Calculated properties

We ran PBEsol on Heusler Ni2MnSn and found that its average DOS within approximately ±0.2 eV of the Fermi level is 0.642 states/eV per atom, its average electron speed at the Fermi level is 4.460 10⁵ m/s, its spin polarization near the Fermi level is -27.18 % and its largest on-site spin moment is 3.437 Bohr magnetons. We ran HSE06@PBE on InGaAlAs3 (Cm) and found that its computed bandgap is 0.88 eV. When ordered BiTe0.5Se0.5 (P3m1) (+2% biaxial strain in the (0001) plane) is calculated with HSE06@PBE (remark: doubtful: the step to a band edge, which was taken from another method's bands, may not hold here), the computed direct gap E_g,dir is 0.365 eV. We ran PBE+U on Gd3FeO6 (Cmc2_1) and found that its magnetic moment is 0.20 μ_B/atom. We ran AM05 on ZrMo3Fe3Si6 (Cmm2) (remark: not the ground state) and found that its magnetic moment is 0.48 μ_B/atom. We ran LDA on LiYO2 (I4_1/amd) (on the lattice of LiInO2) (remark: doubtful) and found that its hole conductivity effective mass (directional harmonic mean) is 0.760 m_e. When ordered Si0.5Sn0.5 (Cm) is calculated with PBEsol, the a-axis length is 13.98 Å, the cell parameter along the b axis is 4.195 Å, the c is 5.998 Å, the mass per unit volume is 4.584 g/cm3, the average nearest-neighbor distance ⟨d_NN⟩ is 2.484 Å and the conventional unit cell angle β is 114.9 °. Experimentally, Ta (Im-3m) has a shear modulus of 68.9 GPa, a Young's modulus of 190 GPa, a C11 of 261 GPa (bcc, single crystal, 300 K, adiabatic) and a C12 of 157 GPa (bcc). When bcc tantalum is calculated with r2SCAN, the average DOS within approximately ±0.2 eV of the Fermi level is 1.252 states/eV per atom, the average electron speed at the Fermi level is 6.194 10⁵ m/s, the Voigt–Reuss–Hill shear modulus is 66.66 GPa, the polycrystalline Young's modulus (Hill) is 180.3 GPa, the C11 is 274.2 GPa and the C12 is 167.9 GPa.